Calculated properties

triclinic NaLi2H3I2ClBr3 (P1, #1) by r²SCAN -> calculated band gap 4.6 eV
orthorhombic NbWB2 (Amm2, #38) by HSE -> cell volume per atom 11 A^3/atom